Computed values

Y<sub>4</sub>Ru<sub>2</sub>Ag, (0001)-oriented film, ~8 Å thick, indexed on the ordered crystal's axes; TASK; N(E) within ~0.2 eV of E<sub>F</sub> 0.499 states/eV per atom
Ag<sub>2</sub>GeO<sub>3</sub> (silver metagermanate) (Cmc2<sub>1</sub>), (100) surface plane, thickness t = 4.8 Å; r2SCAN; surface energy σ 0.38 J m-2
Y2VAsO8 (I-4m2); HSE06; average volume per atom 13.2 Å^3/atom
Cu6Zn6In (C2/m), neutral Cu vacancy (site 2 of 2), 26-atom cell; HISS; N(E) within ~0.4 eV of E<sub>F</sub> 0.202 states/eV per atom
TaNb (R-3m); MACE-MPA-0 (machine-learned potential); isotropic aggregate V<sub>S</sub> 2.243 km s⁻¹; Debye temperature from elastic wave velocities 283.4 K [expt.: Nb0.5Ta0.5 (alloy, Im-3m): Debye temperature = 261 K]
Zr<sub>2</sub>RhAu<sub>6</sub> (C2/m), (010) surface plane, thickness t = 7.7 Å; HSE06; calculated electronic band gap 0.00 eV
In3Ga2AlSb6 (P2); r2SCAN; cell parameter a 6.341 Å; cell length b 6.376 Å; lattice parameter c 10.02 Å
hexagonal trinickel nitride, phosphorus atom occupying a nitrogen lattice site, 1/6 substitution; r2SCAN; N(E) within ~0.4 eV of E<sub>F</sub> 0.626 states/eV per atom
EuFCl (P4/nmm), (100) surface, 8.0 Å film; r2SCAN; largest single-site spin moment (m<sub>max</sub>) 6.854 Bohr magnetons
MgCu2O3 (Pmmn), F substituting for O (4-fold site), 1 in 24; r2SCAN; N(E) within ~0.4 eV of E<sub>F</sub> 0.369 states/eV per atom
ordered Ga<sub>0.25</sub>Al<sub>0.75</sub>As<sub>0.625</sub>Sb<sub>0.375</sub> (Cm), neutral arsenic interstitial, 48 atoms per supercell, pure elements as reference; optB88-vdW (remark: doubtful: it includes the strain energy of another functional's geometry); formation enthalpy 3.12 eV
Tl<sub>5</sub>HgNb<sub>2</sub>S<sub>8</sub> (I-4m2), distant pair; HSE06; calculated largest energy gap near the Fermi level 1.490 eV; calculated electronic gap between occupied and empty levels 1.490 eV
AuZn<sub>4</sub>Ga (P4/mmm), (110) surface plane, thickness t = 4.8 Å; PBEsol (remark: doubtful); N(E) within ~0.2 eV of E<sub>F</sub> 0.401 states/eV per atom
Rh<sub>3</sub>Si (I4/mcm), (101) surface plane, thickness t = 10.8 Å; HSEsol; electron work function 4.97 eV
HfCoAl (P31m), gallium atom occupying a cobalt lattice site (9-fold site), 1/9 substitution; HSE06; N(E) within ~0.4 eV of E<sub>F</sub> 0.423 states/eV per atom
PbMgSnSe<sub>3</sub> (C2); HSE06; calculated electronic band gap 0.76 eV